Calculated properties

compound & space group & system & theory & remark & result \\
\hline
ZrPt2Zn & P4/mmm & - & HSE & - & Debye temperature (elastic) 285.4 K \\
WAlO$_4$ & Cmmm & -4.5% axial strain in the [001] direction & HSE & - & lowest zone-centre optic mode frequency (negative when imaginary) 158.1 cm-1 \\
TaZr2 & Cmmm & on the lattice of TaNb2 & r²SCAN & - & density of states within about 0.2 eV of the Fermi energy 1.431 states/eV per atom; Drude plasma energy ħω_p averaged over directions 6.867 eV; ⟨ρλ⟩ (orientational average) 5.314 10⁻¹⁶ Ω m² \\
CsTlGeCl$_5$Br & Imm2 & - & r²SCAN & - & mass density 4.196 g/cc; mean NN distance 2.613 Å; unit-cell parameter a 7.140 Å; unit cell dimension b 7.301 Å; unit-cell edge length c 10.13 Å; average Cs-site bond length (12 nearest neighbors) 3.607 Å \\
Ca$_4$MgSe$_5$ & R$\bar{3}$m & - & mBEEF & doubtful: it includes the strain energy of another functional's geometry & heat of formation -2.0 eV atom⁻¹ \\
Hf2NbIn & P4/mmm & - & vdW-DF-cx & - & atomic volume 20 A^3/atom \\
BaMgB₂O₅ & C2 & - & r²SCAN & - & heat of formation -2.9 eV atom⁻¹ \\
orthorhombic NiSi & Pnma & under biaxial strain of +1.5% in the (001) plane & GGA-PBEsol & - & electron-phonon interaction constant lambda 0.211; mean free path of electrons at 300 K 15.16 nm \\
Li$_3$AgCl$_4$ & R3m & - & DD-PBE0 & - & calculated band-gap energy 6.0 eV \\
Nb$_{10}$FeCo & I4/mmm & - & HSE & - & calculated band-gap energy 0.0 eV \\
ordered Mg$_{0.5}$Cd$_{0.5}$Se$_{0.5}$S$_{0.5}$ & Pmm2 & under biaxial strain of -2.25% in the (001) plane & GGA-PBEsol & - & atomic volume 20 A^3/atom \\
CoPd8 & I4/mmm & - & PET-OMat-S (machine-learned potential) & - & heat of formation 0.0 eV atom⁻¹ \\